Pca2₁ HfO2 with La on 3.12% and Nb on 3.12% of the cation sites (stress-free, one quasi-random Hf30LaNbO64 cell, uniform polarization reversal with oxygen crossing the cation planes, through Pbcm) was studied in HSE06 on r2SCAN+rVV10 geometries, where its calculated bandgap (at the transition state) equals 4.75 eV.

Pca2₁ HfO2 with Al on 6.25% and Nb on 6.25% of the cation sites (stress-free, one quasi-random Hf28Al2Nb2O64 cell) was studied in HSE06 (remark: not checked against measurements), where its calculated bandgap (counting any defect levels) equals 4.82 eV.

Within PBEsol, the perovskite phase of BaTiO3 ((111) film at +2% biaxial strain, space group Cm) (remark: not checked against measurements) is found to have a calculated bandgap of 2.50 eV.

Within HSE06 on r2SCAN+rVV10 geometries, wurtzite AlN with Sc on 16.7% of the cation sites, with the dopants confined to every second basal plane (stress-free, Al40Sc8N48 cell) (remark: this method missed its lab check) is found to have a calculated bandgap (counting any defect levels) of 5.01 eV.